r²SCAN+rVV10 run on 6-layer MoS₂ (stacking AbA, CaC, AbA, BcB, CaC, AbA), sites labeled bottom to top, uppercase for anions and lowercase for cations (remark: not checked against measurements) finished: VBM weight on layer 6 from the bottom = 15 %, CBM at K vs. vacuum (top surface) = -4.611 eV, wavefunction weight on layer 1 from the bottom at the conduction band edge Ec = 0.00 %, wavefunction weight on layer 2 from the bottom at the conduction band edge Ec = 100 %, wavefunction weight on layer 3 from the bottom at the conduction band edge Ec = 0.00 %, wavefunction weight on layer 4 from the bottom at the conduction band edge Ec = 0.00 %